Calculated properties

ZnHgSSe (P2/m) by PBEsol (remark: doubtful: two programs disagree under PBEsol) => refractive index at 589 nm 3.479, extinction coefficient at 589 nm 0.703
Hg₂Cu₉Ge (P4/mmm, No. 123) by r2SCAN => bulk modulus 137 GPa
Ga₃Ir₂Mg₂ (C2/m, No. 12), +1.2% biaxial strain parallel to (001) by mBEEF => computed band gap 0.0 eV
InCu₂Y₂ (P4/mbm, No. 127) by PET-OMat-S (machine-learned potential) => volume 21 Å³ per atom
Zn3Mn3Se2Te4 (P3m1) by PBEsol => volume 27 Å³ per atom
HfZnO₃ (R3̄, No. 148) by HSE06 => computed band gap 5.7 eV
InAu₆Sr₂ (Fm3̄m, No. 225), at 1.5 gigapascals by r2SCAN => density of states within about 0.2 eV of the Fermi level 0.225 states/eV per atom
Cd₇HgS₆Se₂ (P3m1, No. 156) by SOGGA11-X => computed band gap 3.2 eV
In₄AgNi₂ (R3̄m, No. 166) by LDA => density of states within about 0.2 eV of the Fermi level 0.458 states/eV per atom
tantalum disilicide (C2/m, No. 12), under uniaxial strain of -3% in the [001] direction, other dimensions fixed by PET-OMAD-S (machine-learned potential) => energy relative to the unstrained cell 11.04 meV/atom, uniaxial stress, positive in tension -7.546 GPa
Ca2GeSe4 (Cmmm) by PBEsol => lowest optical phonon at the zone centre (negative if imaginary) 46.02 cm⁻¹, reflectance at 589 nm 20.93 %, refractive index at 589 nm 2.606, extinction coefficient at 589 nm 0.425, refractive index at 193 nm 1.643, extinction coefficient at 193 nm 2.324
silicon carbide (P3m1, No. 156), -1% biaxial strain parallel to (112̄0) by PBEsol => strain normal to the (11-20) plane 0.356 %
Sn₄AuNi (P4/mmm, No. 123), constrained to the NiAuIn₄ lattice by SCAN => computed band gap 0.0 eV
MnB (Cmcm), -1.6% biaxial strain in the (010) plane by r2SCAN => density of states within about 0.2 eV of the Fermi level 0.314 states/eV per atom, mean Fermi velocity 3.658 10⁵ m/s, spin polarisation near the Fermi level 6.70 %, largest spin moment on one atom 2.156 μB
Pd₃Ni₂Rh₄ (Immm, No. 71) by MACE-MPA-0 (machine-learned potential) => shear modulus (Hill average) 84.57 GPa, Young's modulus (Hill average) 221.9 GPa, Poisson's ratio (Hill average) 0.312, longitudinal speed of sound in a polycrystal 5.258 km/s, transverse speed of sound in a polycrystal 2.747 km/s, elastic Debye temperature 379.9 K
AlNi₂Hf₂As (I4̄2d, No. 122), under uniaxial strain of +2% in the [001] direction by HSE06 => computed band gap 0.7 eV